DFT results

- θ-TaN(0001) with 1 ML NH on the bulk-continuation N sites, reaction N-TaCl4* + H → N-TaCl3* + HCl (ligand's removal by a hydrogen atom; following N-H* + TaCl5 → N-TaCl4* + HCl; the grafted Ta is bonded to one N of the surface), surface supercell of 0.89 nm²: rev-vdW-DF2//r2SCAN+rVV10 (remark: not checked against measurements; a structure isn't fully relaxed; its electronic state is in doubt; other bonds change too) ΔE_rxn from the separated reactants to the adsorbed products, prior to desorption -3.13 eV, ΔE_des of the gaseous product 0.53 eV
- monoclinic HfO2 (space group P21/c), Y on Hf's site next to interstitial F, charge -2, atom: O with 2 Hf at 2.00 to 2.08 Å, 1 Y at 2.25 Å, 1 F at 2.32 Å and 1 O at 2.42 Å, 2.2 Å from the defect: HSE06 ΔSCF on r2SCAN geometries (remark: such values missed their lab check) O 1s BE shift referenced to the same crystallographic site in the pristine host -1.12 eV, O 1s core-level shift with respect to the site-averaged pristine bulk value -1.38 eV
- zinc blende boron nitride, Si_B–V_B center, charge +1, spin 3/2, about Cs symmetry, nucleus: N with 3 B at 1.52 to 1.53 Å, 2.85 Å from the atom with the most spin, mean of 2 alike: HSE06 smallest-magnitude principal value of the ¹⁴N hyperfine tensor 3.24 MHz, principal component of A(¹⁴N) with the second-largest magnitude 3.28 MHz, ¹⁴N HFC tensor principal value of greatest magnitude 39.8 MHz, core contribution to A_iso(¹⁴N) -12.2 MHz
- monoclinic P21/c Hf0.5Zr0.5O2 (001) film sandwiched between short-circuited Rh(110) electrodes, 8 cation planes thick, ordered alloy, clamped to the polar phase's lattice, twofold axis a along the polar phase's long axis, fcc Rh strained to fit the film, abrupt single-domain model: LDA on r2SCAN+rVV10 geometries (remark: not checked against measurements) OOP electric field magnitude in the film 0.2 MV/cm
- H-terminated Si0.5Ge0.5(100)-(2×1) with one H per dimer atom, etch step (*Ge)(*Si)(*SiH)GeH + HF(g) → (*Ge)(*SiH)GeHF + *SiH (HF breaking the Ge-Si back bond), reacting Ge with initial Ge–H 1.54 Å, Ge–Si 2.40 and 2.46 Å and Ge–Ge 2.44 Å, 2.40 Å bond cleaved, 1.22 nm² supercell: transition-state theory on RPBE//r2SCAN+rVV10 (remark: r2SCAN+rVV10 missed its lab check on barriers; one random arrangement of the alloy) log10 of the reaction rate per free site in s⁻¹ from the gas phase at 1 Torr and 25 °C -26.2, log10 of the reaction rate per free site in s⁻¹ from the gas phase at 1 Torr and 250 °C -13.5, log10 of the reaction rate per free site in s⁻¹ from the gas phase at 1 Torr and 600 °C -6.7
- substitutional Pb on the W site in freestanding 2H-WSe2 monolayer: r2SCAN+rVV10 + spin-orbit coupling (remark: such values missed their lab check) transition level ε(+/0) measured from the VBM -0.15 eV, transition level ε(+/0) measured down from the CBM 1.56 eV, CTL (+1/0) w.r.t. vacuum -5.24 eV, transition level ε(0/-) measured from the VBM 0.70 eV, transition level ε(0/-) measured down from the CBM 0.71 eV, CTL (0/-1) w.r.t. vacuum -4.39 eV
- β-gallia, In_Ga–V_Ga center, charge -1, spin 1, on the Ga site with 4 O at a mean 1.84 Å and the Ga site with 6 O at a mean 2.00 Å, about Cs symmetry, nucleus: Ga with 6 O at 1.91 to 2.09 Å, 1.98 Å from the atom with the most spin, mean of 2 alike: r2SCAN on HSE06 geometries (remark: the isotropic part lacks core polarization; in a test radical the isotropic part was over 25% off the all-electron value) gallium-69 contact hyperfine constant -44.9 MHz, ⁶⁹Ga anisotropic hyperfine parameter b (A∥ = a + 2b) -0.25 MHz
- amorphous In-Ga-Zn-O (In:Ga:Zn = 2:3:1), O atom (neighbours Ga at 1.83 Å (which has 4 O), Ga at 1.85 Å (4 O), In at 2.27 Å (6 O); H at 2.21 Å; 2.22 Å from the defect) at interstitial H (charge -1; as H on metal; nearest metals Ga at 1.5 Å, Ga at 2.5 Å, Ga at 2.7 Å, In at 2.9 Å and In at 3.2 Å): HSE06 ΔSCF on r2SCAN geometries (remark: not checked against measurements; a learned potential made the glass; usually not the lowest form at this charge; without the cell's charged background, about 0.2 eV higher per unit of positive charge) ΔE_B(O 1s) with respect to the pristine-film O average -0.08 eV